DFT results

Formula	System	Theory	Remark	Initial-state Zn 1s binding-energy shift (relative to its element's mean in the defect-free film) [eV]	Initial-state Zn 1s binding-energy shift (relative to the same atom without the defect) [eV]
amorphous 1:3:6 indium-gallium-zinc oxide	Zn atom (bonded to 3 O; to 5 O without the defect; 2.56 Å from the defect) at an O vacancy (charge +2; the missing O was bonded to 1 Ga and 3 Zn; nearest metals Zn at 2.2 Å, Ga at 2.3 Å, Zn at 2.5 Å, Zn at 2.6 Å and Ga at 3.1 Å)	r²SCAN	not checked against measurements; a learned potential made the glass; includes a lasting rearrangement of the glass; without the cell's charged background, about 0.2 eV higher per unit of positive charge; with the core hole its sign may differ	0.40	0.29